| compound | system | functional | remark | Cu 2p3/2 BE (vs. EF, one-point calibration to experiment) [eV] | Cu 2p3/2 BE shift from the substrate signal [eV] |
|---|---|---|---|---|---|
| pristine Cu(111) | surface Cu atom (bonded to H and 9 Cu; 0.1 Å below the adsorbate-free surface's top heavy atom; one of 2 alike) beside the adsorbed product of the step SiH3(NiPr2) → SiH3* + NiPr2*, θ = 1.14 nm⁻² | RPBE ΔSCF on r2SCAN+rVV10 geometries | its lab check passed, but had no case like this; the product may have lower forms | 932.67 | -0.14 |